First-principles data

PBEsol on rescaled r2SCAN geometries predicts that a free-standing [0001] nanowire (d = 1.22 nm) of hexagonal Ru in P6_3/mmc, no. 194 (37 atoms in one repeat length) (remark: not checked against measurements) has an energy per atom relative to the bulk crystal at 0 K of 1.036 eV atom⁻¹ and an excess energy normalized by the nominal surface area at 0 K of 3.79 J/m².
HISS predicts that interstitial H next to interstitial H in monoclinic HfO2 in P21/c (net spin 1 μB at charge +1 and 0 μB at charge 0, in a metastable form at charge +1) (remark: one charge is never the lowest (negative U)) has a generalized coordinate change ΔQ, charge states +1/0 of 4.16 amu^½ Å and a maximum atomic displacement between charge states +1 and 0 of 0.83 Å.
a collision-limit estimate on r2SCAN-D4//PBE0-D3(BJ) with Lindemann falloff gives the gas-phase reaction Al(iPr-amd)(C2H5)2 → Al(CH3CH(CH3)NC(CH3)NCHCH3)(C2H5)2 + CH3 (iPr-amd: N,N'-diisopropylacetamidinate) (remark: not checked against measurements) an upper-limit log10 k (k in s⁻¹) at 300 °C with 100 Pa of N2 as bath gas of -5.9.
DD-PBE0 + transition-state theory with r2SCAN prefactors predicts that interstitial H in amorphous In-Ga-O with an In/Ga atomic ratio of 1/1 (180-atom model no. 3) (remark: a learned potential made the glass; the activation energy is too high, to judge by measurements) has a log10 of the defect diffusion coefficient in cm²/s for charge state +1 at 100 °C of -20.1, a log10 of the defect diffusion coefficient in cm²/s for charge state +1 at 200 °C of -15.9, a log10 of the defect diffusion coefficient in cm²/s for charge state +1 at 300 °C of -13.3 and a log10 of the defect diffusion coefficient in cm²/s for charge state +1 at 400 °C of -11.4.
B2GP-PLYP-D3(BJ)//ωB97X-D3(BJ) gives the gas-phase dissociative electron attachment e⁻ + ScCl3 → ScCl2 + Cl⁻ (remark: not checked against measurements) a thermochemical threshold Eth(0 K) of 1.80 eV.
r²SCAN gives an In atom (bonded to 5 O; 3.96 Å from the defect) at an O vacancy holding one H (charge +1; as H on metal; the missing O was bonded to 1 In, 1 Ga and 1 Zn; nearest metals Zn at 1.8 Å, Ga at 2.2 Å, In at 2.2 Å, Ga at 3.2 Å and Zn at 3.7 Å) in low-density non-crystalline InGaZnO4 (mass density 4.75 g/cm³) (remark: not checked against measurements; a learned potential made the glass; without the cell's charged background, about 0.2 eV higher per unit of positive charge; with the core hole its sign may differ) an In 1s XPS binding energy shift (initial-state approximation) referenced to the mean of all In sites in the defect-free film of 0.13 eV and a defect-induced initial-state shift in the In 1s binding energy of the same atom of -0.06 eV.
PBEsol Born charges gives the cell's unreacted O-H bonds (12, held in place) around the step O-H* + O-MoF5* → (O)2MoF4* + HF (earlier: MoF6 binds at O-H and loses F as HF) on hydroxylated α-Al2O3(0001) surface with 15.3 bridging OH groups per nm² (1.4 nm² surface cell) (remark: not checked against measurements; rough, from few k-points) a total IR intensity of their stretching modes before the reaction step (electric field normal to the surface) of 76 km/mol.
optB88-vdW//rev-vdW-DF2 predicts that AlB2-type ScB2 in P6/mmm (remark: not checked against measurements) has a Gf at 200 °C (harmonic phonon calculation) of -0.878 eV atom⁻¹, a Gf at 300 °C (harmonic phonon calculation) of -0.875 eV atom⁻¹ and a Gf at 400 °C (harmonic phonon calculation) of -0.872 eV atom⁻¹.
GGA-PBEsol predicts that S at the coincidence interface of Rh(111) with β-Si3N4(0001) (one solute atom per 1.56 nm², matched at 25:3 surface cells, rotated by 30°, Si3N4 strained by 2% and 2%) (remark: the same calculation in r2SCAN missed its lab check; an idealized interface, with no sites tried inside the Si3N4; includes a transfer of charge that parted faces wouldn't have) has a Rice-Wang strengthening energy per solute atom (positive = strengthening, negative = embrittling), solute remaining on the Si3N4 surface of 0.74 eV.
ωB97M-V//ωB97X-D3(BJ) gives GaF3 → GaF2 + F (gas phase) (remark: not checked against measurements) a 0 K bond dissociation energy of 5.07 eV.
r2SCAN+rVV10 predicts that Sb (single atom) / free-standing pristine 1L 1H-MoSe2 (activated state for permeation through the membrane) has an out-of-plane distance from the centre plane of the sheet of 0.02 Å, a Bader effective charge of Sb, positive for electron loss of 0.62 e, a μ_Sb (Hirshfeld) of 0.02 μ_B, a total spin moment M_tot of 1 μ_B, a d_min(Sb–Se) of 2.50 Å and a d_min(Sb–Mo) of 2.51 Å.
r2SCAN+rVV10 gives an unsupported 8-cation-layer (011) slab cleaved from ferroelectric o-Hf0.5Zr0.5O2 (Pca21) (c-axis polarization, plane-by-plane Hf/Zr alternation, 1 extra Cl⁻ on the + surface and as many extra H⁺ on the − surface per 37 Å² cell) (remark: not checked against measurements) a surface stress σs parallel to the 5.25 Å side of the cell (+ tensile, − compressive) of -0.11 N/m, a diagonal component of the surface stress tensor perpendicular to the 5.25 Å lattice vector (tension taken as positive) of 3.67 N/m and an absolute value of the shear surface stress τxy with x parallel to the 5.25 Å lattice vector of 0.03 N/m.
HSE06-D3(BJ)//r2SCAN+rVV10 predicts that the etch step (*Si)2(*SiCl)SiCl + H2O(g) → (*Si)2SiCl(OH) + *SiHCl (H2O breaking the Si-Si dimer bond) on Si(100)-(2×1):Cl with one Cl per dimer atom (cell area 1.18 nm²) (remark: its k-points omit Γ, so the gap may be too wide) has a calculated HOMO–LUMO gap of the thin slab before the step, including surface states of 1.96 eV, a highest occupied level of the slab relative to the vacuum level before reaction of -6.54 eV, a LUMO level of the slab before the etch step (E_vac = 0) of -4.58 eV, a calculated HOMO–LUMO gap of the thin slab at the transition state, including surface states of 1.90 eV and a calculated energy gap Eg of the thin slab with its surface states after reaction, before product desorption of 1.97 eV.
scalar-relativistic CCSD(T) predicts that the B + In system (two neutral atoms in free space) (lowest-lying state found, measured from the free-atom dissociation limit) (remark: not checked against measurements) has an interaction energy ΔE_int at 0.125 Å of 11137.9 eV, an interaction energy ΔE_int at 0.15 Å of 8113.4 eV, an interaction energy ΔE_int at 0.2 Å of 4798.4 eV, an interaction energy ΔE_int at 0.25 Å of 3027.6 eV, an interaction energy ΔE_int at 0.3 Å of 1989.0 eV and an interaction energy ΔE_int at 0.35 Å of 1361.8 eV.
r2SCAN+rVV10 predicts that AlCl3 adsorbed at the bare (001) facet of anatase-phase TiO2 (non-dissociative adsorption, θ = 0.78 nm⁻²) (remark: partly dissociated, with a bond stretched by over 18%; the real surface's reconstruction is left out; a bond of the surface opens) has a net Bader charge of the adsorbate of 0.38 e and a VL shift upon adsorption of 1.30 eV.
r2SCAN-D4//PBE0-D3(BJ) predicts that the gas-phase reaction GaH2(vinyl) → GaH3 + C2H2 (remark: not checked against measurements) has a single-step enthalpy barrier at 298 K of 189.3 kJ/mol.